First-principles data

## CdHgZn3Se5 (R3m)
r2SCAN results
hole eff. mass (directional harmonic avg.): 0.239 m_0